Simulation summary

uncovered W(110) vs. NH₂/NH-terminated amorphous Si₃N₄ (4.3 and 4.3 per nm² respectively), initial uptake of bis(cyclopentadienyl)dimethylhafnium after the inhibitor acetic acid (100 Pa; a full layer wherever it stays), under 10 Pa of precursor / transition-state theory on r2SCAN+rVV10 (no better than guessing on published processes) (remark: this method missed its lab check on sticking probabilities; first steps on ideal surfaces, not a film's selectivity; one patch of a glass that a learned potential made; the slab has a lower form; this approach missed its lab check on selectivity; uptake on Si3N4 is rough; uptake on W(110) may be too low) / log10 of the uptake rate on W(110) over that on Si3N4 (150 °C): -66.1 / log10 of the uptake rate on W(110) over that on Si3N4 (250 °C): -53.7 / log10 of the uptake rate on W(110) over that on Si3N4 (350 °C): -45.2